r2SCAN + spin-orbit coupling run on MoTe₄Br in P1̄ (remark: The undoped crystal's own electrons and holes change the coefficient by 10 μV/K or more up to 10¹⁹ per cm³ at 900 K, and the second set's often at heavier doping and lower temperature too. Those values, of which some even have their sign reversed, hang on the gap, and on giving electrons and holes the same relaxation time. r2SCAN usually makes a gap too narrow. HSE06 gives these bands a gap of 1.29 eV) finished: undoped Seebeck coefficient with scattering by density of states (600 K) = -599 μV/K, undoped Seebeck coefficient with scattering by density of states (900 K) = -392 μV/K